Calculated properties

compound; space group; case; theory; softest optical mode frequency at q = 0 (negative if unstable) [1/cm]
Cs4STe; R-3m; -; r²SCAN; 29.40
Mg5CdPt4Au2; I4/mmm; at 10 GPa; MACE-MPA-0 (machine-learned potential); 65.77